Simulation summary

PET-OMat-S+D3(BJ) (machine-learned potential) run on Mg2Cd3S3Te2 (space group Cm), Bi substituting for S (site 2 of 3), 1 in 9 finished: ΔE_sub = 2.6 eV
DFT-PBEsol run on SiC2N4 (space group Pn-3m), Cd substituting for Si, 1 in 4 (remark: doubtful) finished: ΔE_sub = 6.3 eV